First-principles data

baddeleyite-type HfO₂, Mg-Li pair (Mg_Hf–Liᵢ), charge 0, spin 1/2, about C1 symmetry, nucleus: O with 1 Li at 2.01 Å, 2 Hf at 2.03 to 2.13 Å and 1 Mg at 2.07 Å, 2.68 Å from the atom with the most spin by HSE06 (remark: this charge is never the stable one; the sign means little, as η is near 1) -> ¹⁷O nuclear quadrupole coupling e²Qq/h -0.90 MHz, asymmetry parameter η 0.94
amorphous In-Ga-Zn oxide (In:Ga:Zn = 2:1:2), H atom (neighbours Zn at 1.64 Å (which has 3 O), In at 2.10 Å (4 O), In at 2.28 Å (5 O); nearest O at 2.71 and 2.74 Å) at an O vacancy holding two H (charge 0; as two H on metals; the missing O was bonded to 3 In and 1 Zn; nearest metals In at 2.0 Å, Zn at 2.1 Å, In at 2.2 Å, In at 2.3 Å and Zn at 3.6 Å) by r2SCAN (remark: such values missed their lab check, which had only other elements; a learned potential made the glass) -> ²H quadrupole coupling constant C_Q 0.058 MHz, electric field gradient asymmetry parameter 0.32
glassy Ga₂O₃, O atom (bonded to 3 Ga; 3.69 Å from the defect) (the lower in shift of 2 such) at interstitial H (charge -1; as H on metal; nearest metals Ga at 1.5 Å, Ga at 2.6 Å, Ga at 3.4 Å, Ga at 3.4 Å and Ga at 3.5 Å) by r2SCAN (remark: not checked against measurements; a learned potential made the glass; usually not the lowest form at this charge; without the cell's charged background, about 0.2 eV higher per unit of positive charge; with the core hole its sign may differ) -> ΔEB(O 1s, initial state) with respect to the pristine-film O average -0.19 eV, initial-state chemical shift of the O 1s XPS binding energy from the same atom's defect-free value 0.02 eV
interstitial oxygen in amorphous indium gallium oxide (In:Ga = 1:1), at a site where it rests at charge 0 as a peroxide ion, with O bonded to Ga at 1.89 Å, In at 2.21 Å, and O bonded to In at 2.15 Å, Ga at 2.27 Å, In at 2.37 Å by HISS (remark: a learned potential made the glass; not checked against measurements, and a related check on crystals missed; one site in one model) -> (0/2-) level's depth below the conduction band minimum 1.62 eV, (0/2-) level relative to the valence band maximum 1.93 eV